Simulation summary

We ran rev-vdW-DF2 on the surface dissociation step N(CH3)2* + * → CH3NCH2* + H* on Hf/N-terminated HfN(100) (remark: this method missed its lab check; the program warned about an electronic state; the barrier may be too low, as DFT didn't follow the whole path) and found that its E_a from the adsorbed reactant is 0.80 eV. When the reaction O-Hf(C5H5)(NMe2)2* + NH3 → O-Hf(NH2)(NMe2)2* + CpH (co-reactant's ligand exchange; following O-H* + HfCp(NMe2)3 → O-Hf(C5H5)(NMe2)2* + HNMe2; the grafted Hf is bonded to one O of the surface) on α-cristobalite SiO2(101) with 4.9 single silanols per nm² (1.63 nm² cell) is calculated with transition-state theory on HSE06-D3(BJ)//r2SCAN+rVV10 (remark: r2SCAN+rVV10 missed its lab check on barriers; a barrierless path may exist; a higher saddle may lie on the way; the products lie above the transition state), the log k (base 10, s⁻¹) referenced to the adsorbed state, T = 300 °C is 0.5 and the log k (base 10, s⁻¹) referenced to the adsorbed state, T = 400 °C is 2.4. When the elementary step COOH* + * → CO2* + H* on Ru(10-11) is calculated with RPBE//rev-vdW-DF2, the E_a from the adsorbed reactant is 0.79 eV. We ran ωB97X-D3(BJ) on gaseous V(NEtMe)⁺ (quartet, rearranged, cation of: (ethylmethylamido)vanadium) and found that its V Hirshfeld charge is 0.73 e and its Hirshfeld spin density on V is 3.04. When the band of the antisymmetric C-H stretch of CH3 bonded to C (6 modes per cell) at the reacting site after the step O-H* + Hf(NEtMe)4 → O-Hf(NEtMe)3* + HNEtMe on (OH + H)/Si(100)-(2×1) with one pair on every dimer and all pairs oriented alike along the row (in-plane cell area of 1.2 nm²) is calculated with r2SCAN+rVV10 (remark: the product may have lower forms), the average length of the stretching bonds is 1.093 Å and the axial component of the bond's Cartesian interatomic force constant is 29.7 eV/Å². We ran harmonic transition-state theory on optB88-vdW//rev-vdW-DF2 on the reaction Ta(N(CH3)2)3(NH2)* + H* → Ta(N(CH3)2)2(NH2)* + HN(CH3)2* on N-terminated ε-TaN(10-11) (remark: the same calculation in rev-vdW-DF2 missed its lab check on barriers) and found that its base-10 logarithm of the per-site forward rate constant in s⁻¹ at 200 °C and unit coverages is -9.3, its base-10 logarithm of the per-site forward rate constant in s⁻¹ at 300 °C and unit coverages is -5.3, its base-10 logarithm of the per-site forward rate constant in s⁻¹ at 400 °C and unit coverages is -2.5 and its log10(k_rev/s⁻¹) at 300 °C, per site at unit coverages is -4.0. We ran PBEsol on HSE06 geometries on a hydrogen–magnesium defect pair (H_{i}–Mg_{Al}) in alpha-Al2O3 [R-3c] (charge -1, spin 1/2, about C3 symmetry, nucleus: Al with 6 O at 1.83 to 2.02 Å, 3.65 Å from the atom with the most spin, mean of 3 alike) (remark: this charge is never the stable one) and found that its ²⁷Al quadrupolar coupling constant is 2.12 MHz and its N↑ − N↓ in the atom's Voronoi cell is 0.002 electrons. We ran DFT-r2SCAN on interstitial Cl in amorphous In-Ga-Zn oxide (In:Ga:Zn = 5:1:6) (at a site where it rests at charge -1 as a chloride ion, with Cl bonded to Zn at 2.42 Å, Ga at 2.69 Å, Zn at 2.75 Å, In at 2.85 Å, Fermi level at the conduction band minimum, against ½Cl2) (remark: a learned potential made the glass; not checked against measurements; one site in one model) and found that its formation energy in charge state -1 is -1.04 eV. We ran ωB97M-V//ωB97X-D3(BJ) on gaseous VO⁻ (triplet, anion of: vanadium monoxide) (remark: the singlet is spin-contaminated, so the true gap is probably about twice this) and found that its triplet-to-singlet electronic energy change is 0.44 eV. We ran HSE06 (partly with r2SCAN force constants) + T-matrix and Boltzmann transport on Mg on Hf's site in monoclinic HfO2 [P21/c] (charge -2, no free-carrier scattering, 1e20 defects/cm³) (remark: the same calculation in r2SCAN missed its lab check on dopants that give free carriers; the host's anharmonic force constants fit less well than usual) and found that its mean phonon-defect scattering rate at 1.5 THz (mass perturbation only) is 0.73 ns⁻¹, its mean phonon-defect scattering rate at 2 THz (mass perturbation only) is 2.2 ns⁻¹, its mean phonon-defect scattering rate at 3 THz (mass perturbation only) is 13 ns⁻¹, its mean phonon-defect scattering rate at 4 THz (mass perturbation only) is 37 ns⁻¹, its mean phonon-defect scattering rate at 6 THz (mass perturbation only) is 51 ns⁻¹ and its mean phonon-defect scattering rate at 8 THz (mass perturbation only) is 19 ns⁻¹. We ran transition-state theory on rev-vdW-DF2//r2SCAN+rVV10 on methoxo(methyl)bis(methylcyclopentadienyl)hafnium adsorbed on a full inhibitor layer of acetylacetone (enol) (bound by Hacac → C5H7O2* + ½ H2; 2.7 per nm²) on bare W(110) surface (A = 1.48 nm² per cell) (remark: not checked against measurements; with estimated vibrations) and found that its 150 °C rate constant for desorption as the intact molecule, as log10(k/s⁻¹) is 12.0. We ran DFT-HSE06 on an O vacancy with added 2 F near the interface of amorphous HfO2 on amorphous InGaZn4O7 (2.7 Å into the amorphous InGaZn4O7 from interface 1) (remark: one site in one model; shallow levels aren't counted; includes a wider rearrangement of the stack) and found that its stable charge state q for any E_F in the a-InGaZn4O7 gap is 0.00 e. When an O atom (neighbours Zn at 1.87 Å (which has 4 O), In at 2.03 Å (4 O), In at 2.08 Å (5 O)) in underdense amorphous InGaZnO4 of density 5.53 g/cm³ (sample 6, generated by quenching, no defect introduced) is calculated with r2SCAN ΔSCF (remark: not checked against measurements; a learned potential made the glass), the O 1s core-level binding energy shift relative to the O average in the defect-free film is -0.04 eV. When the gas-phase dissociative ionization e⁻ + GaMe2(NCO) → GaMe2⁺ + NCO + 2 e⁻ is calculated with PBE0-D3(BJ)//ωB97X-D3(BJ) (remark: not checked against measurements), the E_th (thermochemical, 0 K) is 10.53 eV. When tetragonal (P42/nmc) Hf0.5Zr0.5O2 with Ba on 3.12% of the cation sites and compensating vacancies on 1.56% of the O sites (clamped to the polar phase's (111) plane at +1% biaxial strain, in its own lowest orientation, one quasi-random Zr16Hf15BaO63 cell) is calculated with DFT-PBEsol (remark: the same calculation in r2SCAN+rVV10 missed its lab check; the tetragonal cell is distorted, and is tetragonal only on average), the tr(ε^S)/3 (static, relative) is 37.0, the static ε_zz at fixed strain, z along the film normal and the fourfold axis at about 55° to z is 36.7, the lowest eigenvalue of the clamped static dielectric tensor is 29.1, the intermediate principal component of the static permittivity tensor (clamped) is 32.1 and the maximum principal static dielectric constant, strain-clamped is 49.8. When the aqueous-phase reaction between H2O and SiH(GeH3)3 forming Si(OH)(GeH3)3 and H2 (1 mol dm⁻³ in pure water, undissociated forms, no explicit solvent) is calculated with r2SCAN-D4/SMD//B3LYP-D4 (remark: checked against only a few measurements), the reaction Gibbs energy Δ_rG at 25 °C is -43.9 kJ/mol.